Calculated properties

Within ωB97X-D3(BJ), gaseous LaCl2(NHtBu)⁺ (doublet, rearranged, cation of: (tert-butylamido)dichlorolanthanum) is found to have a minimum La-Cl distance of 2.542 angstrom and a distance between La and N of 2.576 angstrom.

gaseous LaCl2(OSiMe3)⁺ (doublet, cation of: dichloro(trimethylsiloxo)lanthanum) was studied in ωB97X-D3(BJ), where its minimum La–Cl distance between central atom and ligand equals 2.552 angstrom, its center-to-ligand d_max(La–Cl) equals 2.575 angstrom, its distance between La and O equals 2.247 angstrom, its Cl–La–Cl valence angle equals 109 deg, its smallest Cl–La–O bond angle equals 93 deg and its widest Cl–La–O angle equals 99 deg.